Calculated properties

Pb3TiO5 (P21) | DSH | calculated widest gap in the density of states around EF 4.122 eV | calculated energy separation between the highest filled and lowest empty states 4.122 eV
Pt5SSe4Te5 (P3m1), Br substituting for Se (site 4 of 4), 1 in 12 | optB86b-vdW | electronic density of states near the Fermi level (within about 0.4 eV) 0.407 states/eV per atom
MgNiO3 (R-3) | HSE06 hybrid DFT | volume per atom 9.2 Å³/atom
Y3Ru2Au (P4/mmm), Cu substituting for Au, 1 in 4 | PET-OMAD-S (machine-learned potential) | substitutional energy 1.26 eV
YIn2SnSe4 (P2/m) | r2SCAN meta-GGA | a-axis length 7.448 Å | unit cell dimension b 4.130 Å | length of lattice vector c 7.515 Å
Au3Ag5 (I-4m2) | DFT (PBEsol) | bulk modulus 139 GPa
HfPtGe (Pnma), neutral Ge interstitial, 24-atom cell, from the pure elements | r2SCAN meta-GGA | E_form 5.96 eV
PtNi2Si4 (R-3m) | DFT (PBEsol) | volume per atom 13.5 Å³/atom
Cu4C4N4SeS3 (Cm) | r2SCAN meta-GGA | hole effective mass mh* harmonically averaged over directions 0.727 m₀ | formation energy referenced to the P63mc phases of CuCNS and CuCNSe 2.723 meV/atom
RuCoCu2Al5(0 1 0) surface (Imm2), 12.3 Å thick | MS-PBEl (remark: doubtful: it includes the strain energy of another functional's geometry) | γ_surf 1.28 J/m²
HfTi2Co2Li3 (Ama2) | r2SCAN meta-GGA | formation energy 0.04 eV/atom
Ba2SiSe2S3 (Cm) | DFT (PBEsol) (remark: doubtful: the cell and its end members may not have kept one structure) | formation energy referenced to the Cm phases of Ba2SiSe5 and Ba2SiS5 -18.48 meV/atom